First-principles data

Compound & Symmetry & Theory & Energy by which the lowest direct gap exceeds the band gap with the DD-r2SCANH functional [eV] \\
\hline
orthorhombic Ba$_3$O$_5$C & Pnma & DD-r2SCANH with spin-orbit coupling & 0.00 \\
orthorhombic KTeF$_5$ & Pbcm & DD-r2SCANH with spin-orbit coupling & 0.22 \\
B2 RbCl & - & DD-r2SCANH with spin-orbit coupling & 0.04 \\
orthorhombic AlOI & Pca2$_1$ & DD-r2SCANH with spin-orbit coupling & 0.00 \\
Cs2SnO2 & P21/m & DD-r2SCANH with spin-orbit coupling & 0.01 \\
CdI2-type GeI$_2$ & P-3m1 & DD-r2SCANH with spin-orbit coupling & 0.00 \\
KLiBi2O6 & P-31m & DD-r2SCANH with spin-orbit coupling & 0.14 \\
trigonal ZrH$_2$P$_2$O$_6$ & P-3m1 & DD-r2SCANH with spin-orbit coupling & 0.00 \\
trigonal ZnBaO$_2$ & P3$_1$21 & DD-r2SCANH with spin-orbit coupling & 0.02 \\
cubic TiCu$_4$Se$_4$ & P-43m & DD-r2SCANH with spin-orbit coupling & 0.11 \\
monoclinic WK$_2$O$_4$ & C2/m & DD-r2SCANH with spin-orbit coupling & 0.21 \\
monoclinic GaLiCl$_4$ & P2$_1$/c & DD-r2SCANH with spin-orbit coupling & 0.00 \\
orthorhombic KCl$_3$ & Pbca & DD-r2SCANH & 0.07 \\
tetragonal ZnPbLi$_2$O$_4$ & I-4 & DD-r2SCANH with spin-orbit coupling & 0.00 \\
trigonal AlRbP$_2$O$_6$Cl$_2$ & P-3m1 & DD-r2SCANH with spin-orbit coupling & 0.00 \\
TlZnP3O9 & P-6c2 & DD-r2SCANH with spin-orbit coupling & 0.19 \\
trigonal CaLi$_2$O$_2$ & P-3m1 & DD-r2SCANH & 0.25 \\
Li4CaCdO4 & P2/m & DD-r2SCANH with spin-orbit coupling & 0.20 \\
reedmergnerite (NaSi$_3$BO$_8$) & - & DD-r2SCANH & 0.12 \\
HP1-SiS$_2$ & P2$_1$/c & DD-r2SCANH & 0.24 \\
alpha-Al2O3 & R-3c & DD-r2SCANH & 0.00 \\
hexagonal WLa$_3$O$_6$Cl$_3$ & P6$_3$/m & DD-r2SCANH with spin-orbit coupling & 0.01 \\
β-VO$_5$P & - & DD-r2SCANH & 0.07 \\
trigonal ZnMgO$_2$ & P3$_1$21 & DD-r2SCANH with spin-orbit coupling & 0.51 \\
orthorhombic ZnSO$_4$ & Cmcm & DD-r2SCANH with spin-orbit coupling & 0.47 \\
cubic AlCsSiO$_4$ & F-43m & DD-r2SCANH with spin-orbit coupling & 0.00 \\
KLiCdO2 & C2/m & DD-r2SCANH with spin-orbit coupling & 0.00 \\
Sr2Sb2O7 & Imma & DD-r2SCANH with spin-orbit coupling & 0.33 \\
triclinic RbYSeO$_3$Cl$_2$ & P-1 & DD-r2SCANH with spin-orbit coupling & 0.11 \\
rhombohedral WIn$_6$O$_{12}$ & R-3 & DD-r2SCANH with spin-orbit coupling & 0.00 \\
monoclinic BiBr$_3$ & C2/m & DD-r2SCANH with spin-orbit coupling & 0.00 \\
K2ZnSiO4 & I-4 & DD-r2SCANH with spin-orbit coupling & 0.26 \\